Simulation summary

amorphous SiO2 with 4.1 OH/nm², band of the bend of OH bonded to Si (mixed with the motion of the slab's own bonds; the higher in wavenumber of 2 such; one mode per cell) at the reacting site before the step O-H* + SiMe3Cl → O-SiMe2Cl* + CH4, cell area 1.5 nm² by PBEsol (remark: not checked against measurements; one small patch, and a learned potential made the glass; less sure, as it couples to atoms that were held) => infrared intensity (per cell, field normal to the surface) 76 km/mol